1. hydroxylated α-Al2O3(0001), with 15.3 bridging OH per nm², reaction O-SiH2(NHtBu)* + H2O → O-SiH2(OH)* + tBuNH2 (co-reactant's ligand exchange; following O-H* + SiH2(NHtBu)2 → O-SiH2(NHtBu)* + tBuNH2; the grafted Si is bonded to one O of the surface), 1.37 nm² cell: transition-state theory on rev-vdW-DF2//r²SCAN+rVV10 (remark: r2SCAN+rVV10 missed its lab check on barriers) log_10 r for barrier crossing from the gas phase (r in s⁻¹ per unoccupied site, p = 1 Torr, T = 100 °C) -4.0, log_10 r for barrier crossing from the gas phase (r in s⁻¹ per unoccupied site, p = 1 Torr, T = 200 °C) -2.8, log_10 r for barrier crossing from the gas phase (r in s⁻¹ per unoccupied site, p = 1 Torr, T = 300 °C) -2.1, log_10 r for barrier crossing from the gas phase (r in s⁻¹ per unoccupied site, p = 1 Torr, T = 400 °C) -1.5, common logarithm of the rate coefficient in s⁻¹ for reaction from the adsorbed state at T = 100 °C -1.2, common logarithm of the rate coefficient in s⁻¹ for reaction from the adsorbed state at T = 200 °C 1.5
2. amorphous SiO₂ with 4.1 F/nm², etch step (*O)SiF3 + Cl2(g) → *OCl + SiClF3(g) (Cl2 breaking the last Si-O back bond; once the site has reacted with 2 HF), at a site where one Si atom starts bonded to F at 1.56, F at 1.57, F at 1.57, O at 1.60 Å, 1.45 nm² cell: transition-state theory on HSE06-D3(BJ)//r²SCAN+rVV10 (remark: r2SCAN+rVV10 missed its lab check on barriers; a lower path may exist; one patch of a glass that a learned potential made; one site of one small amorphous model; the surface is metastable, as it has a lower form) log10 of the pseudo-first-order rate constant in s⁻¹ per free site, from the gas at 1 Torr and 25 °C -51.0, log10 of the pseudo-first-order rate constant in s⁻¹ per free site, from the gas at 1 Torr and 250 °C -28.3, log10 of the pseudo-first-order rate constant in s⁻¹ per free site, from the gas at 1 Torr and 600 °C -16.2, log10 of the unimolecular rate constant in s⁻¹ at 25 °C, adsorbed state to transition state -44.5, log10 of the unimolecular rate constant in s⁻¹ at 250 °C, adsorbed state to transition state -20.7
3. hydrogen-covered germanium (001) 2×1 surface, reaction AsH3(g) + H* → AsH2* + H2(g) (exchange with a surface group; the two bonds swap partners) at a surface Ge atom, 2.56 nm² cell: transition-state theory on HSE06-D3(BJ)//r²SCAN+rVV10 (remark: not checked against measurements) lg(r/s⁻¹) per free surface site, gas → TS, 1 Torr, 300 °C -11.4, lg(r/s⁻¹) per free surface site, gas → TS, 1 Torr, 400 °C -9.2, lg(r/s⁻¹) per free surface site, gas → TS, 1 Torr, 500 °C -7.6, log10 of the rate coefficient in s⁻¹ for crossing the barrier out of the adsorbed state at 300 °C -4.3, log10 of the rate coefficient in s⁻¹ for crossing the barrier out of the adsorbed state at 400 °C -1.9, log10 of the rate coefficient in s⁻¹ for crossing the barrier out of the adsorbed state at 500 °C 0.0
4. β-ZrF4(100), ligand transfer F* + SiCl3(CH3) → Cl* + SiFCl2(CH3), which hands Cl to a top Zr atom (originally bonded to 6 F), 1.54 nm² cell: transition-state theory on HSE06-D3(BJ)//r²SCAN+rVV10 (remark: r2SCAN+rVV10 missed its lab check on barriers) log10 of the pseudo-first-order rate constant in s⁻¹ per free site, from the gas at 1 Torr and 150 °C -3.4, log10 of the pseudo-first-order rate constant in s⁻¹ per free site, from the gas at 1 Torr and 250 °C -2.8, log10 of the pseudo-first-order rate constant in s⁻¹ per free site, from the gas at 1 Torr and 350 °C -2.4, log10 of the unimolecular rate constant in s⁻¹ at 150 °C, adsorbed state to transition state 1.3, log10 of the unimolecular rate constant in s⁻¹ at 250 °C, adsorbed state to transition state 3.3, log10 of the unimolecular rate constant in s⁻¹ at 350 °C, adsorbed state to transition state 4.7